[HSE06] (10-1) CdHgTe₂ surface in Cm, CdHgTe2-terminated, with CdHgTe2 beneath, from the bulk band edges: ionization potential = 5.48 eV
[HSE06] (101) Bi₂Pd₄Zr₃Sb₂ surface in I-42m, Bi-terminated, with Pd beneath, from the bulk band edges: ionization potential = 4.56 eV
[HSE06] (112) Cu₂Sr₃O₅ surface in Immm, O-terminated, with Cu beneath, from the bulk band edges: ionization potential = 5.89 eV
[r²SCAN+U] SrNi2(AsO4)2 in R-3, (01-12) surface, ending in O over Ni, from the bulk band edges: ionization potential = 7.18 eV
[r2SCAN] (001) BaVO₆As surface in P2₁/c, O-terminated, with BaV beneath, from the bulk band edges: ionization potential = 7.53 eV
[r2SCAN] (100) SnScCuSeS₂ surface in Cmcm, SnScCuSeS2-terminated, with SnScCuSeS2 beneath, from the bulk band edges: ionization potential = 4.97 eV
[r2SCAN] Ag2Te4O11 in P-1, (001) surface, ending in half a plane of Te over Ag, from the bulk band edges: ionization potential = 5.96 eV
[r²SCAN+U] (100) Fe₂O₅Te surface in P2₁/c, O-terminated, with Te beneath, from the bulk band edges: ionization potential = 6.23 eV
[r2SCAN] (11-20) V₂ScBiO₈ surface in P-3m1, terminated by 2 O, with BiScV₂O₄ beneath, from the bulk band edges: ionization potential = 8.16 eV
[r2SCAN] Ca6GaN5 in P63/mcm, (10-11) surface, ending in CaN over Ca, from the bulk band edges: ionization potential = 3.58 eV
[r2SCAN] RbK2PdF5 in P4/mbm, (100) surface, ending in K over 2 F, from the bulk band edges: ionization potential = 5.63 eV
[HSE06] (110) WSc₃O₇ surface in C222₁, terminated by a half-occupied layer of O, with 2 O, O, Sc₂W₂, O, 2 O, 2 O and 2 O beneath, from the bulk band edges: ionization potential = 5.71 eV
[r²SCAN+rVV10] (110) anti-Ruddlesden-Popper Sr₄P₂O surface in I4/mmm, terminated by a half-occupied layer of Sr, with Sr₂P₂O beneath, from the bulk band edges: ionization potential = 2.22 eV
[HSE06] (102) UBaO₄ surface in Pbcm, O-terminated, with O and 2 O beneath, from the bulk band edges: ionization potential = 7.06 eV
[r²SCAN+U] (100) MnF₃ surface in C2/c, terminated by a half-occupied layer of F, with F and Mn beneath, from the bulk band edges: ionization potential = 8.02 eV
[HSE06] Ag3Hg2In3Te8 in P-4, (110) surface, ending in Ag2In2Te4 over AgHg2InTe4, from the bulk band edges: ionization potential = 5.34 eV
[HSE06] (010) C₁₆H₁₂CdN₁₀S₂ surface in P-1, N-terminated, with C and S beneath, from the bulk band edges: ionization potential = 7.54 eV
[HSE06] (10-10) ZnBaO₂ surface in P3₁21, O-terminated, with BaZn beneath, from the bulk band edges: ionization potential = 5.20 eV
[HSE06] (100) TiSc₂O₅ surface in Cmc2₁, TiSc2O5-terminated, with TiSc2O5 beneath, from the bulk band edges: ionization potential = 7.15 eV
[r2SCAN] Cu2NiMn3O8 in R-3m, (01-12) surface, ending in half a plane of Cu over 2 O, from the bulk band edges: ionization potential = 4.90 eV
[HSE06] (201) stibnite Sb₂S₃ surface, terminated by 2 Sb, with 2 S, 2 S, S (out of SbS), Sb (out of SbS), Sb, a half-occupied layer of S and 2 S beneath, from the bulk band edges: ionization potential = 5.97 eV
[r2SCAN] La3Os2O10 in C2/m, (001) surface, ending in O over La, from the bulk band edges: ionization potential = 3.76 eV
[HSE06] (110) AlGaCu₂Te₄ surface in I-4, CuAlTe₂-terminated, with CuGaTe₂ beneath, from the bulk band edges: ionization potential = 5.32 eV
[r²SCAN+rVV10] (010) GeSe₂ surface in Ibam, Se-terminated, with Ge beneath, from the bulk band edges: ionization potential = 6.02 eV
[r2SCAN] (010) marcasite-type RuSb₂ surface, Sb-terminated, with Ru beneath, from the bulk band edges: ionization potential = 5.09 eV
[HSE06] Ba3V2Se8 in R-3m, (0001) surface, ending in Ba over 3 Se, from the bulk band edges: ionization potential = 4.18 eV
[r2SCAN] (10-1) ReBa₂LiN₄ surface in P2₁/m, Ba-terminated, with Li beneath, from the bulk band edges: ionization potential = 2.81 eV
[r2SCAN] (001) Ta₂Mg₂O₇ surface in P-1, terminated by a half-occupied layer of O, with O and Mg beneath, from the bulk band edges: ionization potential = 7.89 eV
[r2SCAN] (100) Al₄SrO₇ surface in Pmn2₁, Al-terminated, with 2 O beneath, from the bulk band edges: ionization potential = 7.15 eV
[r2SCAN] (100) SrO₂ surface in Pnma, SrO₂-terminated, with SrO₂ beneath, from the bulk band edges: ionization potential = 3.93 eV
[HSE06] (110) β-SnB₄O₇ surface, O-terminated, with Sn beneath, from the bulk band edges: ionization potential = 6.90 eV
[HSE06] (331) TaCs₂Cl₆ surface in Fm-3m, terminated by 2 Cl, with CsCl beneath, from the bulk band edges: ionization potential = 4.94 eV